Computed values

compound, space group, system, method, remark, result
"aqueous conversion of [VO(H2O2)(O2)2]⁻ (roughly pentagonal pyramidal, singlet, ligand bound by 4 O and 1 OH, protonated at O and coordinated O) to [VO(HO2)2(O2)]⁻ (pentagonal pyramidal, singlet, ligand bound by 4 O and 1 OH, protonated at O and coordinated O)", -, "balanced by liquid water; ligand, in any protonation state: peroxide", LC-ωPBE-D3(BJ)/SMD//B3LYP-D4 with no outer waters, not checked against measurements, ΔG° at 25 °C 1.0 kJ/mol
Ca2MgPd2, Immm, "averaged over orientations, single crystal with fully diffuse surfaces", PBEsol + a Boltzmann size-effect model, not checked against measurements; its bulk resistivity comes from a calculation that missed its lab check, resistivity at 295 K for a film thickness of 5 nm 20.3 μΩ-cm; resistivity at 295 K for a film thickness of 10 nm 14.0 μΩ-cm; resistivity at 295 K for a film thickness of 20 nm 10.5 μΩ-cm; resistivity at 295 K for a film thickness of 50 nm 8.23 μΩ-cm
HfO2/SiO2 on Si0.75Ge0.25(001) strained to Si, -, Si atom (bonded to 2 Si at 2.34 Å and 2 Ge at 2.38 to 2.39 Å; 3.3 Å from the defect's centre; 7.2 Å into the Si0.75Ge0.25 from the Si0.75Ge0.25/SiO2 interface at the channel's upper face) at interstitial H (charge +1; 6.6 Å into the Si0.75Ge0.25 from the Si0.75Ge0.25/SiO2 interface at the channel's lower face) in a stack, HSE06 ΔSCF, atoms' shifts narrowly missed their lab check; one small model of the interface; the alloy is an ordered stand-in; the frozen core made Si's shifts 12% too large in test molecules, Si 2p core-level shift relative to the mean binding energy inside defect-free Si0.75Ge0.25 0.38 eV
gaseous ZrCl(OH), -, name: chloro(hydroxo)zirconium, ωB97X-D3(BJ), a ground state's spin is unsure, Hirshfeld charge on Zr 0.48 e; Hirshfeld charge on Cl -0.28 e; total Hirshfeld charge on the hydroxido ligand -0.21 e; Hirshfeld spin population ρ_spin(Zr) 1.94; Hirshfeld spin population ρ_spin(Cl) 0.04; Hirshfeld ρ_s(OH ligand) 0.03